a Rh$_2$BaGeP(100) slab in #107 (4.0 Å thick) was studied in PBEsol (remark: doubtful), where its D(E) averaged from about 0.2 eV below to about 0.2 eV above E$_F$ equals 0.651 states/eV per atom.

NaBa2RuO6 in Fm-3m was studied in PBEsol, where its D(E) averaged from about 0.2 eV below to about 0.2 eV above E$_F$ equals 0.538 states/eV per atom, its near-E$_F$ spin polarization equals 25.42 %, its G$_{VRH}$ equals 48.04 GPa, its VRH-averaged elastic modulus E equals 123.0 GPa, its elastic stiffness coefficient c$_{11}$ equals 174.4 GPa and its elastic stiffness coefficient c$_{12}$ equals 52.54 GPa.

Within PBEsol, Sc4PdAg3 in P4/mmm is found to have a D(E) averaged from about 0.2 eV below to about 0.2 eV above E$_F$ of 0.837 states/eV per atom, a G$_{VRH}$ of 33.87 GPa, a VRH-averaged elastic modulus E of 91.22 GPa, an elastic stiffness coefficient c$_{11}$ of 130.1 GPa, an elastic stiffness coefficient c$_{12}$ of 83.68 GPa and an elastic stiffness coefficient c$_{13}$ of 85.25 GPa.

Within PBEsol, the (110) surface of YHfCu4 in P4/mmm (9.4 Å film) is found to have a D(E) averaged from about 0.2 eV below to about 0.2 eV above E$_F$ of 0.623 states/eV per atom.

a CoW(10-10) slab in #194 (8.3 Å thick) was studied in r2SCAN, where its D(E) averaged from about 0.2 eV below to about 0.2 eV above E$_F$ equals 0.972 states/eV per atom.

Within HISS+SOC, BiGa$_2$In$_6$ in #12 (remark: doubtful) is found to have a D(E) averaged from about 0.2 eV below to about 0.2 eV above E$_F$ of 0.386 states/eV per atom.

a Ni$_4$La$_3$Si$_2$(010) slab in #12 (4.0 Å thick) was studied in r2SCAN, where its D(E) averaged from about 0.2 eV below to about 0.2 eV above E$_F$ equals 0.676 states/eV per atom.

Within r2SCAN, a CuZr$_2$Si$_4$(001) slab in #63 (7.3 Å thick) is found to have a D(E) averaged from about 0.2 eV below to about 0.2 eV above E$_F$ of 0.399 states/eV per atom.

Within r2SCAN, a Cu$_2$NiRh(100) slab in #119 (3.6 Å thick) is found to have a D(E) averaged from about 0.2 eV below to about 0.2 eV above E$_F$ of 0.790 states/eV per atom, a near-E$_F$ spin polarization of -49.59 % and a maximum site-projected spin moment of 0.820 μ_B.

a ZnW$_4$Ta$_5$(101) slab in #123 (12.7 Å thick) was studied in vdW-DF3-opt2, where its D(E) averaged from about 0.2 eV below to about 0.2 eV above E$_F$ equals 0.698 states/eV per atom.

A (10-10) film of La3CoAl3Si2 (about 12 Å thick (on the ordered crystal's own axes), with Lu for the outermost La) was studied in HSE06, where its D(E) averaged from about 0.2 eV below to about 0.2 eV above E$_F$ equals 0.392 states/eV per atom.

Within HSEsol, CoFeSb$_4$ in #10 is found to have a D(E) averaged from about 0.2 eV below to about 0.2 eV above E$_F$ of 0.113 states/eV per atom, a near-E$_F$ spin polarization of 20.73 % and a maximum site-projected spin moment of 1.294 μ_B.

Within HSE06, an YMg$_2$As$_2$(11-20) slab in #164 (10.7 Å thick) is found to have a D(E) averaged from about 0.2 eV below to about 0.2 eV above E$_F$ of 0.402 states/eV per atom.

The (100) surface of SrNiGe2 in Cmmm (6.2 Å film) was studied in HSEsol, where its D(E) averaged from about 0.2 eV below to about 0.2 eV above E$_F$ equals 0.380 states/eV per atom.

Within optB88-vdW, a TaTiO$_4$(001) slab in #13 (10.0 Å thick) is found to have a D(E) averaged from about 0.2 eV below to about 0.2 eV above E$_F$ of 0.522 states/eV per atom, a near-E$_F$ spin polarization of 56.96 % and a maximum site-projected spin moment of 0.734 μ_B.

Within PBEsol, a SnPd$_6$Te$_2$(100) slab in #107 (8.0 Å thick) is found to have a D(E) averaged from about 0.2 eV below to about 0.2 eV above E$_F$ of 0.579 states/eV per atom.

a Ga$_3$Ni$_2$RhZr$_3$(10-10) slab in #189 (12.0 Å thick) was studied in PBEsol, where its D(E) averaged from about 0.2 eV below to about 0.2 eV above E$_F$ equals 0.839 states/eV per atom.

The (001) surface of Sc6Ru5Co in Immm (6.7 Å film) was studied in HISS, where its D(E) averaged from about 0.2 eV below to about 0.2 eV above E$_F$ equals 0.707 states/eV per atom.

Within r2SCAN-L, ZnCa in #221 is found to have a D(E) averaged from about 0.2 eV below to about 0.2 eV above E$_F$ of 0.669 states/eV per atom and an average Fermi velocity of 6.467 10⁵ m/s.

Within rev-vdW-DF2, Mg4Rh5Zn in P4/mmm is found to have a D(E) averaged from about 0.2 eV below to about 0.2 eV above E$_F$ of 0.684 states/eV per atom.

an IrCs$_2$Cl$_4$Br$_2$(100) slab in #139 (11.1 Å thick) was studied in r2SCAN, where its D(E) averaged from about 0.2 eV below to about 0.2 eV above E$_F$ equals 0.529 states/eV per atom, its near-E$_F$ spin polarization equals -89.13 % and its maximum site-projected spin moment equals 0.636 μ_B.

A (001) thin film of Cu$_4$Pt$_2$La$_3$ (~8 Å thick ({10-11} of the parent hexagonal lattice), outermost Cu replaced by Ag) was studied in MVS, where its D(E) averaged from about 0.2 eV below to about 0.2 eV above E$_F$ equals 0.572 states/eV per atom.

The (010) surface of ZrPdSn in Pnma (4.5 Å film) was studied in PBEsol, where its D(E) averaged from about 0.2 eV below to about 0.2 eV above E$_F$ equals 0.815 states/eV per atom.

Within LDA, an InV$_2$(100) slab in #139 (6.3 Å thick) is found to have a D(E) averaged from about 0.2 eV below to about 0.2 eV above E$_F$ of 1.459 states/eV per atom.